Computed values

Sc4BiSb3 (space group #221); LAK (remark: doubtful: it includes the strain energy of another functional's geometry); energy of mixing from ScSb and ScBi in the Fm-3m structure: 3.565 meV/atom